According to rev-vdW-DF2, a sheet of ZrSSe [P-3m1] (4 layers) has an ionisation energy of 6.00 eV.
At the r²SCAN level, a Ge substitutional on Ga in In3GaBr3 [Pm-3m, No. 221] (1/4 substitution) (remark: doubtful) shows a N(E) within ~0.4 eV of E_F of 0.251 states/eV per atom.
At the r2SCAN+D3(BJ) level, a Sb substitutional on Ge (next to 4 Ge) in Ge3C [P-3m1, No. 164] (1/24 substitution) shows a N(E) within ~0.4 eV of E_F of 0.161 states/eV per atom.
According to WC, Sr3Si6N2O12 [P-3, No. 147] (remark: doubtful: it includes the strain energy of another functional's geometry) has an E_form of -2.76 eV per atom.